We ran PBEsol on the band of the antisymmetric Si-O stretch of O bonded to two Si (mixed with the O-C stretch of CH3 bonded to O; one mode per cell) at the reacting site after the step O-H* + Si(nPr)(OMe)3 → O-Si(OMe)3* + C3H8 on amorphous SiO2 with 4.1 OH/nm² (computational cell 1.5 nm² in area) (remark: not checked against measurements; one small patch, and a learned potential made the glass; the product may have lower forms) and found that its infrared band strength per cell for out-of-plane polarisation is 50 km/mol. When the band of the scissor of NH2 bonded to Si (5 modes per cell) at the reacting site before the step N-H* + Hf(NEtMe)4 → N-Hf(NEtMe)3* + HNEtMe on (0001) face of beta-Si3N4 carrying 6.0 NH2 sites and 6.0 NH sites per nm² (computational cell 1.5 nm² in area) is calculated with PBEsol (remark: not checked against measurements; rough, from few k-points), the IR intensity per cell summed over both in-plane directions is 42 km/mol. When the band of the rock of CH3 bonded to Ga (the 2nd highest in wavenumber of 3 such; 2 modes per cell) at the reacting site after the step Ga(CH3)3(g) → Ga(CH3)2* + CH3* (at two bonded surface atoms (bare Si and bare Si)) on Si(110) slab with H atoms on the remaining surface sites (computational cell 1.3 nm² in area) is calculated with r²SCAN+rVV10 (remark: not checked against measurements; the product may have lower forms), the infrared band strength per cell for out-of-plane polarisation is 2.5 km/mol. When the band of the O-H stretch of hydrogen-bonded OH bonded to three Hf (one mode per cell) at the reacting site after the step N-H* + HfCl4 → N-HfCl3* + HCl on aminated m-HfO2(001) carrying 3.8 μ2-NH2 and 3.8 μ2-OH per nm² (computational cell 1.1 nm² in area) is calculated with r²SCAN+rVV10 (remark: not checked against measurements; the product may have lower forms), the infrared band strength per cell for out-of-plane polarisation is 2.4 km/mol.